Simulation summary

* Sr4PbTe4Se (R3m), light: 520, lifetime: 1, gap: HSE06, bands: semilocal: a photovoltaic cell's simulation (drift-diffusion, with HSE06's gap and AMSET on r2SCAN's bands) optical-to-electrical conversion efficiency under 520 nm laser irradiation 46.4 %, open-circuit photovoltage under laser excitation at 520 nm 1.34 V, short-circuit responsivity under a 520 nm laser 404 mA/W, FF (laser, λ = 520 nm) 86 %
* zinc gallium selenide ZnGa₂Se₄ (P-42c, No. 112), light: 520, lifetime: 1, gap: HSE06, bands: semilocal: a photovoltaic cell's simulation (drift-diffusion, with HSE06's gap and AMSET on r2SCAN's bands) optical-to-electrical conversion efficiency under 520 nm laser irradiation 57.9 %, open-circuit photovoltage under laser excitation at 520 nm 1.68 V, short-circuit responsivity under a 520 nm laser 412 mA/W, FF (laser, λ = 520 nm) 83 %
* Cu₂SiSeS₂ (Imm2, No. 44): a photovoltaic cell's simulation (drift-diffusion, with HSE06's gap and AMSET on r2SCAN's bands) optical-to-electrical conversion efficiency under 520 nm laser irradiation 26.1 %, FF (laser, λ = 520 nm) 80 %, short-circuit responsivity under a 520 nm laser 409 mA/W, open-circuit photovoltage under laser excitation at 520 nm 0.80 V
* Bi2Mg9Te6 (I213), light: 520, lifetime: 1, gap: HSE06, bands: semilocal: a photovoltaic cell's simulation (drift-diffusion, with HSE06's gap and AMSET on r2SCAN's bands) optical-to-electrical conversion efficiency under 520 nm laser irradiation 47.6 %, open-circuit photovoltage under laser excitation at 520 nm 1.34 V, short-circuit responsivity under a 520 nm laser 416 mA/W, FF (laser, λ = 520 nm) 85 %